First-principles data

Crystal & Case & Method & Remark & Molecular adsorption energy (negative if bound) [eV] \\
\hline
bare W(110) slab & HfCl4 adsorbed on a full inhibitor layer of iodoethane (bound by EtI → C2H4* + I* + ½ H2; 2.7 per nm²), less one molecule per cell,, 1.48 nm² surface unit cell & optB88-vdW//r2SCAN+rVV10 & not checked against measurements; the inhibitors move aside, over an unknown barrier; the reference layer relaxed to a lower form & -1.61 \\
a-Si3N4 with 4.3 NH2/nm² and 4.3 NH/nm² & (1,3-cyclohexadiene)(p-cymene)ruthenium adsorbed, 1.16 nm² surface unit cell & ωB97M-V//r2SCAN+rVV10 & not checked against measurements; one patch of a glass that a learned potential made; the slab has a lower form & -1.18 \\